Simulation summary

GeSe in non-crystalline form, reaction Ge-Ge + NH3 → Ge-NH2 + H-Ge of one molecule with one Ge-Ge bond, at one 2.5 Å bond picked for a low transition state and for a low product, with the attacked Ge bonded to 3 Se and 1 Ge, and the leaving Ge to 4 Ge at angles of 82°, 107° and 112° to the bond, before the molecule comes by r2SCAN+rVV10 (remark: a learned potential made the glass) -> Bader charge of the attacked Ge 0.71 e, Bader charge of the leaving Ge 0.08 e